## FeNiRh (space group I4mm)
DFT-r2SCAN results
absorption cross section per particle volume (C_abs/V) for a small sphere immersed in water, 400 to 700 nm: 11 μm²/μm³
absorption cross section per particle volume (C_abs/V) for a small sphere immersed in water, 700 to 1350 nm: 3.5 μm²/μm³

## PbMn2SnO8 (space group Cmmm)
r2SCAN+U shifted to the HSE06 gap results
a-axis refractive index at 589 nm: 2.65
refractive index along the b axis at 589 nm: 2.63
refractive index at 589 nm for light polarized along c: 2.93

## C18H6F10 (space group P-1)
r2SCAN+rVV10 results
average Bader volume of C: 9.2 Å3
average Bader volume of H: 6.6 Å3
average Bader volume of F: 15.3 Å3

## Hf6Ni16Si7 (space group Fm-3m)
DFT-r2SCAN results
ε′(633 nm): 5.0
absorptive part ε_2 of the complex permittivity for 633 nm light: 25